First-principles data

| Formula | Space group | System | Functional | Remark | Result |
|---|---|---|---|---|---|
| amorphous In-Ga-Zn oxide (In:Ga:Zn = 3:2:1) | - | In atom (bonded to 5 O; to 6 O without the defect; 3.44 Å from the defect) at an O vacancy holding one H (charge -1; as H on metal; the missing O was bonded to 2 In and 2 Ga; nearest metals Ga at 1.7 Å, Ga at 1.9 Å, In at 2.9 Å, In at 3.4 Å and In at 3.4 Å) | LAK on r2SCAN geometries | such values missed their lab check, which had only other elements; a learned potential made the glass; it may ionize in a larger cell; metals trap two of the electrons, and in HSE06 such forms are almost never as stable as charge +1; includes a lasting rearrangement of the glass; the sign means little, as η is near 1 | QCC C_Q for In-115 -281 MHz |
| near-interface Si dangling bond with three O back-bonds at SiO2/Si(110) | - | 4.3 Å into the amorphous SiO2 from interface 2, total charge 0, reaction: Si-H + HCl → Si-Cl + H2 | r2SCAN | one path at one site in one model; not checked against measurements | energy of the activated complex (ref. charge-neutral passivated site alone and free HCl) 1.98 eV; final-state energy E_FS measured from the neutral passivated site and gas-phase HCl at infinite separation -0.53 eV; energy of the separated products relative to the separated reactants -0.63 eV |
| a single W adatom on Ru(0001) with W in a quarter of its top layer | - | - | PBEsol | not checked against measurements; the added element's arrangement is assumed | hopping diffusion barrier E_hop along the lowest-barrier direction 1.082 eV |
| an As dangling bond (backed by one Al, one Ga and one In) with added NH2 near the interface of Al2O3 on As-terminated In0.5Ga0.5As(001) | - | 1.1 Å into the In0.5Ga0.5As from interface 1, the upper As-terminated (001) face of In0.5Ga0.5As against Al2O3 | r2SCAN | one site in one model; the site was built around H, so may be tight; a lower structure may be missing; the passivant also bonds to other atoms; not checked against measurements | free-radical NH2 binding energy (positive for binding), total charge 0 unchanged 2.89 eV; binding energy (bound if positive) w.r.t. the free NH2 radical, p-type limit with E_F at the VBM of In0.5Ga0.5As 2.61 eV; E_bind (gas-phase NH2 radical reference, >0 = bound), E_F at midgap of In0.5Ga0.5As 2.71 eV; NH2 binding energy (positive = bound), free-radical reference, Fermi level at the bottom of the In0.5Ga0.5As conduction band 2.80 eV |
| amorphous Ga-Zn oxide (Ga:Zn = 2:1) | - | O atom (neighbours Ga at 1.87 Å (which has 4 O), Ga at 1.94 Å (4 O), Zn at 2.06 Å (3 O), Zn at 2.07 Å (5 O); 3.0 Å from the defect) at an O vacancy (charge 0; the missing O was bonded to 2 Ga and 1 Zn; nearest metals Zn at 1.3 Å, Ga at 1.6 Å, Ga at 2.8 Å, Ga at 3.2 Å and Ga at 3.5 Å) | r2SCAN ΔSCF | not checked against measurements; a learned potential made the glass; includes a lasting rearrangement of the glass | O 1s XPS binding energy shift vs. the mean over O atoms in the defect-free film 0.15 eV |
| h-BN | P63/mmc | Al on B's site next to O on N's site, at the measured lattice, charge +1, atom: N with 2 B at 1.40 to 1.42 Å and 1 Al at 1.74 Å, 1.7 Å from the defect | r2SCAN ΔSCF | such values missed their lab check | change in nitrogen 1s binding energy from its perfect-crystal value -0.28 eV; initial-state N 1s binding-energy shift with respect to the pristine crystal -0.28 eV; final-state term of the N 1s CLS (referenced to the defect-free bulk) 0.00 eV |
| hydrogen-covered 2×1 germanium (001) surface | - | gain peak (mostly the Ge-H stretch of GeH bonded to two Ge) in the infrared difference spectrum (after less before, reacting groups only, field normal to the surface, 20 cm-1 line width) of the step H* + H* → H2(g) (with both atoms from the first of two neighbouring top atoms that aren't dimerised (GeH-H and GeH-H); each site atom also has an outer H), simulation cell of 2.6 nm² | r2SCAN+rVV10 | not checked against measurements; the product may have lower forms | IR intensity gain per cell, expressed as a single line of equal peak height 9.8 km/mol |
| ferroelectric orthorhombic HfO2 | - | aluminum–tantalum complex (Al_Hf–Ta_Hf), charge +1, spin 1/2, about C1 symmetry, nucleus: Hf with 7 O at 2.04 to 2.26 Å, 3.68 Å from the atom with the most spin | r2SCAN on HSE06 geometries | the electron may be partly the host's own; the isotropic part lacks core polarization | A_iso(¹⁷⁷Hf) -7.26 MHz; dipolar ¹⁷⁷Hf hyperfine coupling constant T (A∥ = a_iso + 2T) 0.17 MHz |
| orthorhombic antipolar HfO2 (space group No. 61, Pbca) containing calcium on 6.25% and tantalum on 12.5% of its cation sites | - | stress-free, Hf26Ta4Ca2O64 SQS supercell, one configuration | HSE06 on r2SCAN+rVV10 geometries | not checked against measurements | theoretical VBM–CBM gap (counting any defect levels) 4.74 eV |
| gaseous Te(iPr)2 | - | name: diisopropyltellurium | binary-encounter-Bethe (BEB) theory on G0W0 levels//ωB97X-D3(BJ) | this method missed its lab check | peak total electron-impact ionisation cross-section 24.1 Å² |
| SiH3SiH2SiH2* → SiH2SiH2* + SiH3* on Co/Si-terminated CoSi2(110) | - | - | RPBE//rev-vdW-DF2 | a bond is so stretched that an adsorbate may be little more than its pieces; the barrier may be far too high, as the path may not begin at the reactant's lowest pose; no saddle, as the path falls straight to the products | proposed-path barrier height above the adsorbed initial state 0.47 eV |
| cubic diamond (C) | - | substitutional palladium atom, charge +1, spin 1/2, about C3v symmetry, nucleus: C with 4 C at 1.52 to 1.54 Å, 3.64 Å from the atom with the most spin, mean of 3 alike | PBEsol on HSE06 geometries | - | A_iso(¹³C) 8.50 MHz; axial component b of the carbon-13 hyperfine tensor (A∥ = a + 2b) 1.41 MHz; net unpaired spin inside the atomic Voronoi polyhedron 0.010 electrons |
| an extra S atom in amorphous Ta2N | - | mean over cells, no tunneling | r2SCAN + harmonic transition-state theory | not checked against measurements; a most stable site has a host atom moved to another place, and a lower one may have been missed; an unconverged hop may be higher; mostly host atoms move at a saddle, so the prefactor is poor; for H in metallic glasses such barriers are mostly above the measured ones; a learned potential made the glass; may be off by several orders of magnitude | base-10 logarithm of the diffusivity in m²/s at 25 °C -72.8; base-10 logarithm of the diffusivity in m²/s at 100 °C -59.6; base-10 logarithm of the diffusivity in m²/s at 400 °C -36.0 |
| I-adsorbed ZrN(100) (θ = 2.4 I/nm², initially adsorbate-free surface) | - | cell area 0.84 nm² | rev-vdW-DF2//r2SCAN+rVV10 | - | φ 4.69 eV; Δφ vs. the unmodified surface 1.97 eV |
| [Co(C4H5O6)(H2O)4]²⁺(aq) ⇌ [Co(C4H4O6)(H2O)4]⁺(aq) + H⁺(aq) | - | ligand, in any protonation state: L-tartrate | ωB97M-V/C-PCM//B3LYP-D4 with no outer waters and a literature proton hydration energy | the same calculation in ωB97M-V/SMD missed its lab check | acidity constant pK_a at 25 °C -15.7 |
| the reaction Ti(CH3)Cl3* → Ti(CH2)Cl3* + H* on Al-terminated γ-TiAl(110) precovered with 8.8 CH3 per nm² | - | 1.37 nm² cell | rev-vdW-DF2 | this method missed its lab check on clean surfaces' barriers; the layer has a lower arrangement that the search missed; the surface itself rearranges; the search may have missed a lower arrangement of the layer; may include a further rebuilding of the surface; the layer is metastable; any barrier to entering the layer is left out; only an estimate, as no saddle converged | transition-state energy relative to the gas-phase reactant 0.12 eV |
| α-PbO2 form of TiO2 co-doped on the Ti sublattice with 1 Ga and 1 P per 8 formula units | - | most stable configuration found, fully relaxed cell, C2 symmetry | r2SCAN+rVV10 | not checked against measurements; the α-PbO2-type cell's phonons weren't tested | smallest unit-cell parameter 4.465 Å; second-largest lattice parameter 4.814 Å; longest lattice parameter 5.418 Å; volume per formula unit 29.11 Å³; greatest distance of any atom from its ideal site 0.23 Å |
| hexagonal TaN | #189 | vacancy-mediated migration of sodium, occupying the Ta lattice site, associated with a missing Ta atom | RPBE on r2SCAN geometries | not checked against measurements; activation energies built on it missed their lab check | migration barrier within the (001) plane 3.77 eV; upper bound on the migration barrier for three-dimensional diffusion 4.15 eV; highest transition-state energy among the impurity hops, referenced to the ground-state impurity–vacancy complex 1.15 eV |
| Q³ α-cristobalite SiO2(101) surface (4.9 SiOH nm⁻²) | - | band of the rock of CH3 bonded to C (mixed with the C-C stretch of CH3 bonded to C; the 3rd highest in wavenumber of 5 such; 4 modes per cell) at the reacting site after the step O-SiMe3* + [AlMe2(OiPr)]2 → O-Al2Me3(OiPr)2* + SiMe4 (earlier: SiMe3(NMe2) binds at O-H and loses NMe2 as HNMe2), simulation cell of 1.6 nm² | PBEsol | not checked against measurements; the product may have lower forms; rough, from few k-points | in-plane IR intensity per cell (x + y) 22 km/mol |
| H_i in a-In-Ga-O (In:Ga = 1:2) | - | N = 180 atoms, sample 2 | r2SCAN + transition-state theory | a learned potential made the glass; the activation energy is too high, to judge by measurements | log10 D (cm²/s) at 100 °C, E_F at the CBM, with trapping in charge state -1 -17.7; log10 D (cm²/s) at 200 °C, E_F at the CBM, with trapping in charge state -1 -14.3; log10 D (cm²/s) at 300 °C, E_F at the CBM, with trapping in charge state -1 -12.1; log10 D (cm²/s) at 400 °C, E_F at the CBM, with trapping in charge state -1 -10.5 |
| gas-phase addition W((CH3)3CN)2(N(CH3)2)2 + NH3 -> W((CH3)3CNH)((CH3)3CN)(N(CH3)2)2(NH2) | - | - | r2SCAN-D4//ωB97X-D3(BJ) | not checked against measurements | Δ_rH(298 K) -4.4 kJ mol⁻¹ |
| gaseous Hf(NHMe)(NMe2)3 | - | name: tris(dimethylamido)(methylamido)hafnium | ωB97M-V//ωB97X-D3(BJ) | - | N 2p weight in the hole orbital created by vertical ionization 74 %; H 1s weight in the hole orbital created by vertical ionization 18 %; root-mean-square radius of the orbital emptied on vertical ionisation 2.1 Å |
| RhSi | Pnma | Cl trapped at a vacancy of Si, Cl next to 6 Rh and 2 Si | r2SCAN | - | minimum Cl-Rh distance 2.42 Å; minimum Cl-Si distance 2.87 Å; Cl–vacancy distance (vacancy on the nearest ideal Si site) 0.15 Å |
| OH-terminated β-Ga2O3(010) with 5.8 terminal and 5.8 bridging hydroxyls per nm² | - | C atom (in C8H26HfN4; bonded to 3 H and N; one of 8 alike) of reacted Hf(NMe2)4 (turned into C8H26HfN4 (with H2 from the slab, on O)), θ = 0.73 nm⁻² | HSE06 ΔSCF on r2SCAN+rVV10 geometries | its lab check passed, but had no case like this; other products may be lower | C 1s binding energy (referenced to the vacuum level of the adsorbate-free surface, calibrated to one measured line) 290.88 eV |
| reactant complex of the gas-phase protolysis NiH(tmeda)Cl + H2 → NiH2(tmeda) + HCl | - | triplet; tmeda: tetramethylethylenediamine | ωB97X-D3(BJ) | - | r_H–Cl (bond formed during the reaction) 2.90 Å; H–Cl Mayer BO (bond made in the reaction) 0.00 |
| reaction intermediate for cleavage of the Ge–Si bond in Ge(OH)F2-SiH3 (SiGe cluster model) by HF in aqueous solution | - | 3 further explicit waters, etchant at 1 mol/L, associative path; at this point: adduct | ωB97M-V/SMD//B3LYP-D4 | - | WBI(Ge–Si_leaving) 0.91; net atomic charge of the germanium centre from intrinsic atomic orbitals 1.42 e; charge of the departing Si atom in the intrinsic atomic orbital basis 0.44 e |
| a shorted capacitor of polar (Pca21) Hf0.5Zr0.5O2 (001) between W(110) electrodes | - | 8 cation planes thick, ordered alloy, bcc W strained to fit the film, abrupt single-domain model, polarization counted from cubic fluorite, with 1 O added for each outermost cation at its top interface, at the top electrode | RPBE on r2SCAN+rVV10 geometries | the same calculation in r2SCAN+rVV10 missed its lab check; includes any change in the interface's bonding | change in the interfacial barrier E_C − E_F on ferroelectric switching (P away from minus toward the electrode) 0.53 eV |
| gas-phase dissociative electron attachment e⁻ + Ga(SMe)3 → Ga(SMe)2⁻ + SMe | - | - | CCSD(T)//ωB97X-D3(BJ) | not checked against measurements | 0 K thermochemical threshold energy 1.13 eV |
| hydroxylated α-Al2O3(0001) with 15.3 bridging OH per nm² | - | reaction O-H* + Sn(iPr)(NMe2)3 → O-Sn(iPr)(NMe2)2* + HNMe2 (first ligand exchange), simulation cell of area 1.37 nm² | HSE06-D3(BJ)//r2SCAN+rVV10 | not checked against measurements | E(pre-reaction complex) − E(surface) − E(gas-phase reactant) -1.41 eV; energy of reaction ΔE_r (reactants and products both separated) -1.36 eV; reaction energy from separated reactants to separated products at the most favorable site found -1.55 eV; energy change on going from infinitely separated reactants to surface-bound products, before any desorb -0.68 eV |
| zinc-blende SiGe | #216 | silicon-site gold, ordered alloy, lowest-energy configuration for each charge state | DD-r2SCAN | the spin is unsure; not checked against measurements | lowest of the three principal elastic dipole components, charge +1, Fermi level pinned to the VBM (positive = lattice dilation) -1.7 eV; middle principal elastic dipole moment at charge +1, Fermi level at VBM (sign convention: positive expands the crystal) -1.7 eV; maximum eigenvalue of the elastic dipole tensor P_ij for q = +1 and E_F = E_VBM (positive = expansive) 11.7 eV |
| cubic Mo | #229 | Zr randomly substituted for Mo, N_defects/N_sites = 12.0/100 | PBEsol | - | typical Zr–Zr nearest-neighbor distance 2.99 Å; typical shortest Zr–Mo distance for each Zr atom 2.73 Å; typical Mo–Mo nearest-neighbor distance 2.67 Å |
| bare Co(0001) | - | C atom (in CO; bonded to O, and to 3 Co of the surface) of reacted COS (split into CO (on Co) and S (on Co)), coverage 1.19 per nm² | r2SCAN+rVV10 | other products may be lower | C–O bond length 1.18 Å; shortest C(adsorbate)–Co(surface) bond length 1.96 Å; longest adsorbate–surface C–Co bond 2.01 Å; height above the topmost non-hydrogen atom of the adsorbate-free surface 1.5 Å |